First-principles data

hexagonal CaAlSbO [P6₃mc, no. 186] | N12-SX | theoretical minimum direct energy gap: 2.184 eV